Calculated properties

- amorphous Ga2O3, Ga atom (bonded to 4 O at 1.82 to 1.89 Å) (the higher in coupling of 2 such), defect-free, quenched sample 3: r²SCAN with semicore states (remark: such values missed their lab check; a learned potential made the glass) C_Q (e²qQ/h) of ⁷¹Ga 26.0 MHz